First-principles data

r2SCAN gives YBiAl2O6 (space group Pmc21) a bulk modulus of 200 GPa.
HSE06 gives GdMgRuB₆ (space group Pmma) a calculated band gap of 0.00 eV.
HSE06 gives YCl3 (space group R-3c) a calculated band gap of 5.98 eV.
r2SCAN+U predicts that columbite-type NiV2O6 (space group Pbcn) (remark: the magnetic order is undecided) has a lead of parallel spins over the best other order of 0.0 meV per magnetic atom.